Calculated properties

HfAl2O5 in non-crystalline form, reaction Hf-O + H2 → Hf-H + H-O of one molecule with one Hf-O bond, lowest among the bonds of this kind examined by PBE0-D3(BJ) on r²SCAN+rVV10 geometries (remark: the same calculation in r2SCAN+rVV10 missed its lab check on reaction energies; a learned potential made the glass; the search is unsure in glasses with a metal; the attacked bond doesn't fully break) → reaction energy ΔE referenced to the isolated molecule and the bare glass, negative if favorable 0.25 eV
bare RuAl(110), ordered monolayer of the amine C8H19N (R-NH2 → RNH2*, R = octyl), 3.19 molecules per nm², 2 per cell by optB88-vdW on rev-vdW-DF2 geometries (remark: not checked against measurements; r2SCAN+rVV10's magnetism here may be an artefact) → SAM formation energy per molecule vs the unfunctionalized surface and gas-phase precursor (negative if exothermic) -1.94 eV
α-quartz SiO2(10-10) with 7.6 vicinal silanols per nm², after adsorbing 1.5 HCl per nm², 1.31 nm² surface cell by HSE06//r²SCAN+rVV10 → valence-band maximum (VBM) of the upper half-slab on the absolute vacuum scale -8.99 eV, lowest unoccupied state in the upper half of the slab, referenced to the vacuum level -1.45 eV
uncoated rutile-phase TiO2(110), ordered monolayer of the amine C4H11N (R-NH2 → RNH2*, R = butyl) by rev-vdW-DF2 (remark: not checked against measurements; sensitive to the slab's thickness; a small difference, which magnifies errors) → grafting energy per additional molecule between grafting densities of 2.61 and 3.49 nm⁻² (negative = favourable) -1.0 eV
TaB2 (P6/mmm), Pd on B's site by optB86b-vdW on r²SCAN geometries (remark: not checked against measurements) → Pd impurity formation energy, referenced to bulk Pd and bulk B 1.98 eV
single P atom on free-standing monolayer 1H-MoS2 with two S vacancies, one per face, as close together as possible by r²SCAN+rVV10 (remark: bonds of the sheet break open; only between two bound sites, not for getting free; leaving the opening costs more) → zero-point correction to the translocation barrier relative to the initial adsorption site 0.00 eV
alpha-TeO2 (#92), K_Te, each chemical potential set to the energy per atom of the pure element by HSE (remark: not checked against measurements) → formation energy with the Fermi level at midgap -0.49 eV, stable charge state q at midgap EF -3 e, defect formation energy of the +1 charge state for EF at the valence band edge 0.40 eV, defect formation energy of the -1 charge state for EF at the valence band edge 2.85 eV, defect formation energy of the -3 charge state for EF at the valence band edge 5.80 eV
a-HfO2, initially bare, with O swapped for 2 Cl at 7.5 nm⁻², recoil ejection of HfCl4 from the surface, whole HfCl4 group kicked away from the surface along its normal, ligands shared with neighbours included, 2 Hf-Cl and 1 Cl-Hf surface bonds, Hf 1.39 Å below the topmost atom, 1.19 nm² slab cell at 0 K, single trajectory, 5.693 eV recoil by r²SCAN molecular dynamics (remark: a learned potential made the glass) → normal component of the HfCl4 kinetic energy after 29.04 fs 4.91 eV, normal component of the HfCl4 kinetic energy after 59.04 fs 3.93 eV, normal component of the HfCl4 kinetic energy after 95.04 fs 3.33 eV, normal component of the HfCl4 kinetic energy after 131.04 fs 3.05 eV, normal component of the HfCl4 kinetic energy after 167.04 fs 2.73 eV, normal component of the HfCl4 kinetic energy after 206.04 fs 2.44 eV
I-covered Rh(100) at a coverage of 0.9 I atoms/nm², starting from the clean surface, removal of one surface atom as Rh(g), 1.15 nm² surface cell by rev-vdW-DF2//r²SCAN+rVV10 (remark: not checked against measurements; an upper bound) → E_rem, lowest value among the sites found, any ligands sourced from the surface 6.81 eV
amorphous InGaZnO4 (cooled at 3 K/ps), In atom (bonded to 5 O; 2.94 Å from the defect) at interstitial H (charge +1; as a hydroxyl; nearest metals Zn at 2.3 Å, Zn at 2.4 Å, Zn at 2.5 Å, Ga at 2.6 Å and In at 2.9 Å) by HSE06 on r²SCAN geometries (remark: such values missed their lab check, which had only other elements; a learned potential made the glass; includes a lasting rearrangement of the glass) → C_Q(¹¹⁵In) 395 MHz
bilayer of GaSe-type GaInS2 (S-Ga-In-S from the bottom) on GaSe sliding from AbbA BccB to AbbA CaaC stacking, stacking listed bottom to top, anions in uppercase, layers strained to a common in-plane lattice constant by r²SCAN+rVV10 (remark: not checked against measurements) → lattice constant a 3.731 angstrom, equi-biaxial in-plane strain ε∥ in GaSe -0.54 %, biaxial strain of the GaSe-type GaInS2 (S-Ga-In-S from the bottom) layer 0.57 %, magnitude of the electrostatic potential step across a lone GaSe-type GaInS2 layer on this lattice 0.378 V, electrostatic potential step change (top − bottom, in vacuum) 16.7 mV, out-of-plane 2D switchable polarisation (magnitude of ΔPz/2) 0.074 pC/m
amorphous In-Ga mixed oxide with a molar In-to-Ga ratio of 1:5, In atom (bonded to 6 O; 2.77 Å from the defect) at interstitial H (charge +1; as a hydroxyl; nearest metals Ga at 2.4 Å, Ga at 2.5 Å, Ga at 2.6 Å, In at 2.8 Å and Ga at 2.8 Å) by r²SCAN (remark: not checked against measurements; a learned potential made the glass; without the cell's charged background, about 0.2 eV higher per unit of positive charge; with the core hole its sign may differ) → initial-state contribution to the In 1s binding energy shift from the average over In atoms in the defect-free film -0.03 eV, initial-state chemical shift of the In 1s XPS binding energy from the same atom's defect-free value 0.17 eV
Al1 N1, Cl_N, total magnetic moment 0 μB for q = 0 and 1 μB for q = -1 by HSE06 + one-dimensional multiphonon theory (remark: such values missed their lab check badly, and real capture can be far faster) → direct non-radiative multiphonon capture cross-section for electrons at 300 K, defect initially in charge state 0 1.3e-19 cm², direct non-radiative multiphonon capture cross-section for electrons at 150 K, defect initially in charge state 0 1.1e-19 cm², direct non-radiative multiphonon capture cross-section for electrons at 450 K, defect initially in charge state 0 1.6e-19 cm², electron capture coefficient Cn at 300 K by direct multiphonon capture, initial charge state 0 2.8e-12 cm³/s, activation energy of the electron capture cross-section near 300 K, charge state 0 0.01 eV
dissociation of adsorbed Ir(acac)(CO)2 into Ir(CO)2* and acac* on iridium(111) bearing a NH precoverage of 3.7 nm⁻², 1.61 nm² cell, acac: acetylacetonate by optB88-vdW//rev-vdW-DF2 (remark: the same calculation in rev-vdW-DF2 missed its lab check on clean surfaces' barriers; the layer has a lower arrangement that the search missed; the barrier may be far too high, as the path may not begin at the reactant's lowest pose; the layer rearranges into a higher form than its reference, and a lower one may exist; the search may have missed a lower arrangement of the layer; DFT didn't follow the whole path) → ETS − EIS, with the adsorbed reactant as initial state 1.58 eV, apparent activation energy relative to the gas-phase reactant -1.09 eV, ΔΔE_TS (covered − clean, each vs. gas phase) 0.69 eV
Ru(CH2CHCHCH2)(PhEt)/purge/HCOOH/purge sequence for thermal Ru ALD on Ru(10-11), doses: 10 Pa for 2 s then 100 Pa for 10 s, with 5 s purges, PhEt: ethylbenzene by a mean-field microkinetic model on RPBE//rev-vdW-DF2 (worse than guessing on published processes) (remark: this model missed its lab check; the precursor already loosens a ligand as it lands; the model has no sink for the precursor's carbon, so any that stays limits growth; no sign that the precursor is stable) → upper bound of the ALD temperature window, 50–400 °C scan 400 °C
gaseous W4Cl16S4, from the P21/c structure with 2 formula units per primitive unit cell by rev-vdW-DF2 → lowest harmonic vibrational frequency 3 cm-1
diamond-cubic Ge (Fd-3m), C on Ge's site next to a vacancy of Ge, at the measured lattice, charge -1, spin 1/2, about Cs symmetry, nucleus: Ge with 1 C at 1.99 Å and 3 Ge at 2.48 to 2.51 Å, 1.99 Å from the atom with the most spin, mean of 3 alike by PBEsol on HSE06 geometries (remark: sensitive to the k-mesh) → Voronoi spin population of the atom 0.003 electrons
180° domain wall on (010) in polar orthorhombic (Pca21) Zr0.964Si0.036O2, opposite tetragonal pattern on the two sides, polar layers in registry, local Pbca structure, one random alloy configuration, 168-site supercell by HSE06 on r²SCAN+rVV10 geometries (remark: not checked against measurements; a lower form on the path isn't counted) → DW energy 26 mJ/m²
cubic AlP, Ag_Al, each chemical potential set to the energy per atom of the pure element by HSE (remark: not checked against measurements) → formation energy with the Fermi level at midgap 3.56 eV, stable charge state q at midgap EF -1 e, defect formation energy of the +1 charge state for EF at the valence band edge 3.57 eV, defect formation energy of the 0 charge state for EF at the valence band edge 3.82 eV, defect formation energy of the -1 charge state for EF at the valence band edge 4.70 eV, defect formation energy of the -2 charge state for EF at the valence band edge 6.09 eV
MgZnSe2 (P-4m2), Ag on Mg's site, an ordered alloy by HSE (remark: a lower state may be missing; a further charge may be stable) → most positive stable charge state 1 e, lowest thermodynamically stable charge state -1 e
6-fold site of α-AlF3(01-12), ligand transfer F* + HBr → Br* + HF, which hands Br to a top Al atom (originally bonded to 6 F), 1.92 nm² surface cell by r²SCAN+rVV10 (remark: not checked against measurements) → reactant adsorption energy before reaction (negative means binding) -1.01 eV, overall reaction energy, separated reactants to separated products 0.38 eV, energy of the adsorbed products relative to the separated reactants, before desorption -1.21 eV, desorption energy (E_des) of the gas-phase product 1.59 eV
Cl-covered Si0.5Ge0.5(100) surface (2×1, 1 Cl on each dimer atom), etch step (*Ge)2(*SiCl)GeCl + Cl(g) → (*Ge)(*SiCl)GeCl2 + *Ge• (Cl• breaking the Ge-Ge back bond), at a site with one Ge that starts bonded to Cl at 2.16, Ge at 2.44, Ge at 2.45 and Si at 2.47 Å, whose 2.44 Å bond breaks, 1.22 nm² cell by r²SCAN+rVV10 (remark: one random arrangement of the alloy) → μ⊥(products adsorbed) − μ⊥(initial surface) per cell, positive toward the vacuum -0.04 e Å
reaction NiCl2* → NiCl* + Cl* on Ni-terminated δ-Ni2Si(100) (axes b < a < c) precovered with 13.4 Si per nm², surface cell area 1.05 nm² by RPBE//rev-vdW-DF2 (remark: the surface itself rearranges; it may split as it lands; the saddle is mainly another motion than the bond's breaking) → ETS − EIS, with the adsorbed reactant as initial state 0.22 eV
shorted metal-ferroelectric-metal structure of Pca2_1 Hf0.5Zr0.5O2(001) with Mo(110) as top and bottom electrodes, 8-cation-layer film, cation-ordered, strained bcc Mo electrodes matching the film, abrupt single domain, cubic fluorite taken as zero polarization, P pointing from bottom interface to top, one H added between cation planes 1 and 2 from the bottom, 1 per 79 Å², charge-neutral cell, counting starts at the interface P points away from by r²SCAN+rVV10 (remark: not checked against measurements) → out-of-plane polar off-centering of cations relative to anions in cation plane 2 0.29 angstrom, out-of-plane polar off-centering of cations relative to anions in cation plane 3 0.29 angstrom, out-of-plane polar off-centering of cations relative to anions in cation plane 4 0.30 angstrom, out-of-plane polar off-centering of cations relative to anions in cation plane 5 0.30 angstrom, out-of-plane polar off-centering of cations relative to anions in cation plane 6 0.30 angstrom, out-of-plane polar off-centering of cations relative to anions in cation plane 7 0.29 angstrom
Al1 C1 V2 (#194), O_i diffusion, along the fastest axis, which lies in the (001) plane, O2 pressure of 1 bar, dilute-solution approximation, ignoring compound phases by r²SCAN + harmonic transition-state theory (remark: not checked against measurements; one saddle of the network is mostly a move of host atoms, with an assumed prefactor; beyond the dilute limit, so only a formal value) → log10 P (permeability in atoms/m/s, T = 100 °C) 33.4, log10 P (permeability in atoms/m/s, T = 400 °C) 26.3, log10 P (permeability in atoms/m/s, T = 800 °C) 23.1
EtOH adsorbed on diamond(111), with one H on each top C atom, coverage 1.14 per nm², intact by r²SCAN+rVV10 (remark: not checked against measurements) → adsorption energy, defined as E(adsorbate/surface) − E(surface) − E(free adsorbate) -0.25 eV
Si, Ga_Si–Cr_i complex, charge q = +1, electron spin 2, symmetry ≈ Cs by HSE → total spin population on the Cr atoms 3.70 electrons, total spin population on the Ga atoms -0.03 electrons, total spin population on the Si atoms 0.33 electrons
V_O near the nitrided SiO2/polar-face 4H-SiC interface, 0.4 Å into the amorphous SiO2 from interface 1, the Si face, (0001), of 4H-SiC against nitrided SiO2, total charge +1, reaction: Si-H-Si → Si-Si + H on a nearby anion by HSE (remark: one path at one site in one model; not checked against measurements) → forward reaction barrier 1.79 eV, Ea,rev 1.28 eV, ΔE = E_final − E_initial 0.51 eV
splitting of surface-bound RhF6 into surface-bound RhF5 and F on the Al/Rh-terminated (110) face of RhAl already carrying 3.0 CH3CH(CH2)CH3 adsorbates per square nanometer, surface cell area 1.01 nm² by optB88-vdW//rev-vdW-DF2 (remark: the same calculation in rev-vdW-DF2 missed its lab check on clean surfaces' barriers; further bonds break past the saddle) → apparent activation energy relative to the gas-phase reactant -8.22 eV
gas-phase protolysis Cu(dmap)2 + CH3CH(CH3)OH → Cu(CH3CH(CH3)O)(dmap) + Hdmap, Hdmap: 1-dimethylamino-2-propanol, dmap: 1-dimethylamino-2-propoxide by ωB97M-V//ωB97X-D3(BJ) → ratio of the Eckart tunneling-corrected to the uncorrected rate constant for the highest TS at 100 °C 1, ratio of the Eckart tunneling-corrected to the uncorrected rate constant for the highest TS at 200 °C 1, ratio of the Eckart tunneling-corrected to the uncorrected rate constant for the highest TS at 300 °C 1, ratio of the Eckart tunneling-corrected to the uncorrected rate constant for the highest TS at 400 °C 1
beta-Ga2O3, Ta_Ga, charge +1, spin 1/2, on the Ga site with 6 O at a mean 2.00 Å, about Cs symmetry, nucleus: O with 2 Ga at 1.85 to 1.97 Å and 1 Ta at 2.01 Å, 2.01 Å from the atom with the most spin, mean of 2 alike by PBEsol on HSE06 geometries (remark: sensitive to the k-mesh; the sign means little, as η is near 1) → electric quadrupole interaction constant eQV_zz/h of O-17 -3.10 MHz
an O vacancy with added H near the interface of amorphous Al2O3 on amorphous InGaZn4O7, 0.4 Å into the amorphous Al2O3 from interface 2 by r²SCAN (remark: one site in one model; the defect moves or rebonds away from this site; a lower state of another sort isn't counted; an unsure charge correction; a lower structure may be missing; the passivant doesn't stay bonded at the defect; includes a wider rearrangement of the stack; not checked against measurements) → Eb(H) referenced to H interstitial 4.5 Å inside a-Al2O3, bound > 0, EF = EV of a-InGaZn4O7 -0.95 eV, E_bind (> 0 if bound) relative to interstitial H 4.5 Å into amorphous Al2O3, EF at mid-gap (a-InGaZn4O7) -0.95 eV, binding energy versus interstitial H 4.5 Å into amorphous Al2O3, positive if bound, n-type limit with EF at the a-InGaZn4O7 CBM -0.95 eV